DFT results

2H-aluminum nitride, Y-vacancy pair (Y_Al–Vac_N), charge -1, spin 1, about Cs symmetry, nucleus: Al with 3 N at 1.90 to 1.95 Å, 2.85 Å from the atom with the most spin / HSE (remark: the ground state is unsure; the isotropic part lacks core polarization) / smallest-magnitude principal component of A(²⁷Al) 125 MHz / intermediate-magnitude principal value of the ²⁷Al hyperfine tensor 131 MHz / ²⁷Al principal hyperfine constant Aii (largest in magnitude) 157 MHz
corundum (alumina), interstitial Pt atom (Pt_i), charge +1, spin 1/2, about C1 symmetry, nucleus: Al with 6 O at 1.84 to 2.01 Å, 4.0 Å from the atom with the most spin / HSE (remark: the isotropic part lacks core polarization) / smallest-magnitude principal component of A(²⁷Al) 11.0 MHz / intermediate-magnitude principal value of the ²⁷Al hyperfine tensor 11.2 MHz / ²⁷Al principal hyperfine constant Aii (largest in magnitude) 15.3 MHz